Simulation summary

When Cu_{Ag} (next to 3 Ga and 6 Sc) in ScAgGa (P31m) (1 in every 9 substituted) is calculated with hybrid DFT (HSE06), the substitution energy is -0.2 eV.

When Zr_{Zn}^{0} (site 1 of 2) in HfZr12Zn3 (P4/mmm) (supercell of 32 atoms) is calculated with r²SCAN+D3(BJ)-ATM, the density of states within about 0.4 eV of the Fermi level is 1.064 states/eV per atom.

When Ba3CaMg4P4H4 (I4mm) is calculated with DFT (PBEsol), the hole mass (harmonic mean over directions) is 0.720 m_e and the energy of mixing from BaMgPH and CaMgPH in the P4/nmm structure is 6.984 meV/atom.

When CsCl-type NpAs (Pm-3m) is calculated with DFT (r2SCAN), the density of states within about 0.2 eV of the Fermi level is 1.065 states/eV per atom, the mean Fermi velocity is 3.715 10⁵ m/s, the spin polarisation near the Fermi level is 87.32 % and the largest spin moment on one atom is 3.897 μB. Experiment gives NpAs (NaCl type, Fm-3m) an ordered moment of 2.5 μB (for Np).

We ran DFT (r2SCAN) on the (100) surface of Fe2PdNi2 (P4/mbm) (13.5 Å film) and found that its density of states within about 0.2 eV of the Fermi level is 0.609 states/eV per atom, its spin polarisation near the Fermi level is -58.47 % and its largest spin moment on one atom is 3.216 μB.

When S_{As} (site 1 of 2) in In4P3As (P3m1) (1 in every 6 substituted) is calculated with PBEsol+D3(BJ) (remark: doubtful: it includes the strain energy of another functional's geometry), the substitution energy is -0.2 eV.

We ran DFT (PBEsol) on the (11-20) surface of NaCeSe2 (R-3m) (12.7 Å film) and found that its mean distance to the nearest neighbour is 2.877 Å, its distance between the film's outermost nuclei is 10.60 Å and its shortest distance between two atoms is 2.813 Å.

We ran PBEsol+DMFT on W5Cr(100) surface (C2/m) (slab thickness = 9.3 Å) and found that its largest lasting moment of a d shell in the paramagnet is 0.063 μB, its largest instantaneous moment of a d shell is 1.810 μB and its mass enhancement of the quasiparticles is 1.027.